We ran LDA on the (101) surface of Ta5Pd (P4/mmm) (12.4 Å film) and found that its E_vac − EF is 3.4 eV.
When Pd7GaAs2(1 0 0) (I4/mmm) (slab thickness = 7.9 Å) is calculated with WC, the E_vac − EF is 4.5 eV.
We ran r2SCAN+D3(BJ)-ATM on Ti6CN2(0 0 1) (P4_2/mnm) (slab thickness = 18.2 Å) and found that its E_vac − EF is 3.0 eV.
We ran HSE on a (100) film of CaPd2InGa (about 9 Å thick (on the ordered crystal's own axes), with Al for the outermost Ga) and found that its E_vac − EF is 3.8 eV.
We ran r2SCAN+SOC on Sr2InSn(1 0 0) (P2_1/m) (slab thickness = 6.2 Å) and found that its E_vac − EF is 3.1 eV.
We ran GGA-PBEsol on Fe8Zn(1 0 0) (I4/mmm) (slab thickness = 8.4 Å) and found that its E_vac − EF is 4.2 eV.
We ran r²SCAN on TiBi2(0 1 0) (Fddd) (slab thickness = 10.1 Å) and found that its E_vac − EF is 4.2 eV.
We ran GGA-PBEsol on a (010) thin film of Ni5Al (≈11-Å-thick layer, film plane {110} in the underlying cubic frame, outermost Ni exchanged for Co) and found that its E_vac − EF is 4.5 eV.
When a (010) thin film of Ag5Sn (≈9-Å-thick layer, film plane {110} in the underlying cubic frame, outermost Ag exchanged for Cu) is calculated with HSE (remark: doubtful), the E_vac − EF is 4.2 eV.
We ran N12 on LiRhSe2(10-10) (P-3m1) (slab thickness = 9.8 Å) and found that its E_vac − EF is 4.9 eV.
When the (100) surface of MoGeSi (P4/nmm) (5.1 Å film) is calculated with HISS, the E_vac − EF is 4.6 eV.
We ran r²SCAN on a (10-10) film of Y3Sb2Te (about 11 Å thick ({211} on the underlying cubic axes)) and found that its E_vac − EF is 3.9 eV.